{"formula": "CoNi3Si2", "sg": "Ibam", "xc": "DFT (r2SCAN)", "interband ε2 (0.5 eV)": 20, "interband ε2 (0.75 eV)": 21, "interband ε2 (1 eV)": 23, "interband ε2 (1.25 eV)": 37, "interband ε2 (1.5 eV)": 30, "interband ε2 (2 eV)": 23}
{"formula": "CaHfBi2", "sg": "R3m", "xc": "r²SCAN+rVV10", "interband ε2 (3 eV)": 13, "interband ε2 (5 eV)": 11}
{"formula": "tetragonal Nb2 Ta1 Zr1", "sg": "P4/mmm", "xc": "DFT (r2SCAN)", "interband ε2 (0.5 eV)": 98, "interband ε2 (0.75 eV)": 37, "interband ε2 (1 eV)": 39, "interband ε2 (1.25 eV)": 26, "interband ε2 (1.5 eV)": 21, "interband ε2 (2 eV)": 12}
{"formula": "tetragonal As1 Ge1 Ir2 La1", "sg": "P4/nmm", "xc": "DFT (r2SCAN)", "interband ε2 (0.5 eV)": 40, "interband ε2 (0.75 eV)": 28, "interband ε2 (1 eV)": 31, "interband ε2 (1.25 eV)": 26, "interband ε2 (1.5 eV)": 22, "interband ε2 (2 eV)": 15}
{"formula": "trigonal B4 Ca1 Ni6", "sg": "P3̄m1", "xc": "DFT (r2SCAN)", "interband ε2 (0.5 eV)": 33, "interband ε2 (0.75 eV)": 33, "interband ε2 (1 eV)": 31, "interband ε2 (1.25 eV)": 27, "interband ε2 (1.5 eV)": 21, "interband ε2 (2 eV)": 13}
{"formula": "monoclinic In1 La2 Mg3 Ni2", "sg": "Cm", "xc": "DFT (r2SCAN)", "interband ε2 (3 eV)": 12, "interband ε2 (5 eV)": 4.9}
{"formula": "monoclinic Hf3 Mg1 N6 Zr2", "sg": "C2/m", "xc": "DFT (r2SCAN)", "interband ε2 (3 eV)": 2.2, "interband ε2 (5 eV)": 3.9}
{"formula": "La4RhSb", "sg": "C2/c", "xc": "DFT (r2SCAN)", "interband ε2 (0.5 eV)": 71, "interband ε2 (0.75 eV)": 54, "interband ε2 (1 eV)": 40, "interband ε2 (1.25 eV)": 29, "interband ε2 (1.5 eV)": 22, "interband ε2 (2 eV)": 15}
{"formula": "C15 NdPt₂", "xc": "DFT (r2SCAN)", "interband ε2 (3 eV)": 15, "interband ε2 (5 eV)": 8.1}
{"formula": "monoclinic Nb1 Pd2 Pt4", "sg": "C2/m", "xc": "DFT (r2SCAN)", "interband ε2 (0.5 eV)": 112, "interband ε2 (0.75 eV)": 81, "interband ε2 (1 eV)": 58, "interband ε2 (1.25 eV)": 52, "interband ε2 (1.5 eV)": 46, "interband ε2 (2 eV)": 34}
{"formula": "tetragonal Hf1 Zn2 Zr2", "sg": "P4/mbm", "xc": "DFT (r2SCAN)", "interband ε2 (0.5 eV)": 70, "interband ε2 (0.75 eV)": 39, "interband ε2 (1 eV)": 30, "interband ε2 (1.25 eV)": 20, "interband ε2 (1.5 eV)": 13, "interband ε2 (2 eV)": 11}
{"formula": "tetragonal Ga2 Ni1 Ti2", "sg": "P4/mbm", "xc": "DFT (r2SCAN)", "interband ε2 (0.5 eV)": 33, "interband ε2 (0.75 eV)": 36, "interband ε2 (1 eV)": 36, "interband ε2 (1.25 eV)": 29, "interband ε2 (1.5 eV)": 27, "interband ε2 (2 eV)": 28}
{"formula": "tetragonal Ca3 La1 Te4", "sg": "I4/mmm", "xc": "r²SCAN+rVV10", "interband ε2 (3 eV)": 2.6, "interband ε2 (5 eV)": 8.9}
{"formula": "orthorhombic Bi3 Ca1 La2", "sg": "Immm", "xc": "r²SCAN+rVV10", "interband ε2 (3 eV)": 8.9, "interband ε2 (5 eV)": 11}
{"formula": "ZrIn2Al", "sg": "I-4m2", "xc": "DFT (r2SCAN)", "interband ε2 (0.5 eV)": 18, "interband ε2 (0.75 eV)": 17, "interband ε2 (1 eV)": 11, "interband ε2 (1.25 eV)": 13, "interband ε2 (1.5 eV)": 18, "interband ε2 (2 eV)": 23}
{"formula": "trigonal As1 Cu1 Se1", "sg": "P3̄m1", "xc": "DFT (r2SCAN)", "interband ε2 (3 eV)": 7.7, "interband ε2 (5 eV)": 7.2}